{"formula": "wurtzite AlN", "sg": "P63mc", "case": "Mg on Al's site next to interstitial H, charge +1, spin 1/2, about Cs symmetry, nucleus: H with 1 N at 1.03 Å, part of the defect, 4.31 Å from the atom with the most spin", "xc": "DD-PBE0 on HSE06 geometries", "¹H isotropic hyperfine coupling constant [MHz]": -0.40, "¹H dipolar hyperfine coupling T (A∥ = a_iso + 2T) [MHz]": 0.81, "spin density integrated over the atom's Voronoi cell [electrons]": 0.000}
{"formula": "zircon-type HfSiO4", "case": "H in an interstitial position neighboring a B dopant on a Si site, charge +1, spin 1/2, about C1 symmetry, nucleus: H with 1 O at 0.98 Å and 1 Hf at 2.55 Å, part of the defect, 2.71 Å from the atom with the most spin", "xc": "r2SCAN on HSE06 geometries", "¹H isotropic hyperfine coupling constant [MHz]": 0.24, "¹H dipolar hyperfine coupling T (A∥ = a_iso + 2T) [MHz]": 2.78, "spin density integrated over the atom's Voronoi cell [electrons]": 0.000}
{"formula": "θ-Al2O3", "sg": "C2/m", "case": "N on O's site next to interstitial H, charge -1, spin 1/2, on the O site with 3 Al at a mean 1.83 Å, about Cs symmetry, nucleus: H with 1 N at 1.09 Å, part of the defect and with the most spin", "xc": "DD-PBE0 on HSE06 geometries", "remark": "this charge is never the stable one", "¹H isotropic hyperfine coupling constant [MHz]": -7.89, "¹H dipolar hyperfine coupling T (A∥ = a_iso + 2T) [MHz]": 35.2, "spin density integrated over the atom's Voronoi cell [electrons]": 0.274}
{"formula": "orthorhombic HfO2", "sg": "Pca21", "case": "H in an interstitial position neighboring a F dopant on an O site, charge -1, spin 1/2, on the O site with 3 Hf at a mean 2.10 Å, about C1 symmetry, nucleus: H with 3 Hf at 1.98 to 2.19 Å, 1 F at 2.09 Å and 1 O at 2.22 Å, part of the defect, 1.98 Å from the atom with the most spin", "xc": "PBEsol on HSE06 geometries", "remark": "this charge is never the stable one; the electron may be partly the host's own", "¹H isotropic hyperfine coupling constant [MHz]": -15.2, "¹H dipolar hyperfine coupling T (A∥ = a_iso + 2T) [MHz]": 5.18, "spin density integrated over the atom's Voronoi cell [electrons]": 0.075}
{"formula": "cubic In2O3", "case": "H in an interstitial position neighboring a C dopant on an O site, charge 0, spin 1/2, about C1 symmetry, nucleus: H with 1 C at 1.10 Å, part of the defect, 1.1 Å from the atom with the most spin", "xc": "PBEsol on HSE06 geometries", "remark": "this charge is never the stable one", "¹H isotropic hyperfine coupling constant [MHz]": -27.0, "¹H dipolar hyperfine coupling T (A∥ = a_iso + 2T) [MHz]": -13.7, "spin density integrated over the atom's Voronoi cell [electrons]": 0.057}
{"formula": "GaN", "case": "H in an interstitial position neighboring a Mn dopant on a Ga site, charge +1, spin 2, about Cs symmetry, nucleus: H with 1 N at 1.01 Å and 1 Mn at 1.94 Å, part of the defect, 1.94 Å from the atom with the most spin", "xc": "HSE06 hybrid DFT", "¹H isotropic hyperfine coupling constant [MHz]": -5.98, "¹H dipolar hyperfine coupling T (A∥ = a_iso + 2T) [MHz]": 13.2, "spin density integrated over the atom's Voronoi cell [electrons]": 0.082, "s-projected spin magnetization within the atom's PAW sphere [electrons]": -0.005, "integrated p spin density inside the atomic PAW sphere [electrons]": 0.008}
{"formula": "monoclinic Ga2O3", "case": "H in an interstitial position neighboring a Ca dopant on a Ga site, charge +1, spin 1/2, on the Ga site with 6 O at a mean 2.00 Å, about C1 symmetry, nucleus: H with 1 O at 1.00 Å, part of the defect, 4.24 Å from the atom with the most spin", "xc": "r2SCAN on HSE06 geometries", "¹H isotropic hyperfine coupling constant [MHz]": 0.00, "¹H dipolar hyperfine coupling T (A∥ = a_iso + 2T) [MHz]": 0.77, "spin density integrated over the atom's Voronoi cell [electrons]": 0.000}
{"formula": "ordered Hf0.5Zr0.5O2", "sg": "Pc", "case": "H in an interstitial position neighboring a Ti dopant on a Hf site, polar orthorhombic phase, Hf and Zr in alternate (001) planes, charge 0, spin 1/2, about C1 symmetry, nucleus: H with 1 O at 0.97 Å, 1 Ti at 2.30 Å and 1 Zr at 2.44 Å, part of the defect, 2.3 Å from the atom with the most spin", "xc": "PBEsol on HSE06 geometries", "¹H isotropic hyperfine coupling constant [MHz]": 4.04, "¹H dipolar hyperfine coupling T (A∥ = a_iso + 2T) [MHz]": 6.36, "spin density integrated over the atom's Voronoi cell [electrons]": 0.013}